Sc2MoC2 (C2/c, no. 15); r²SCAN; resistivity at 300 K 41.0 μΩ cm
SrNiGe2 (R-3m, no. 166); r²SCAN; resistivity at 300 K 18.1 μΩ cm
ZrRuAu2 (P4/mmm, no. 123); GGA-PBEsol; resistivity at 300 K 14.5 μΩ cm
Ti2MoPd3Ge3 (Amm2, no. 38); r²SCAN (remark: doubtful); resistivity at 300 K 368.1 μΩ cm